Computed values

[PET-OMat-S (machine-learned potential)] Co2TiSc [P4/mmm]: formation energy from the elements = -0.39 eV/atom
[GGA-PBEsol] Ag3Ir2Sc3 [P-62m]: minimum optical phonon frequency ω_min at the Γ point (imaginary modes negative) = 72.95 cm-1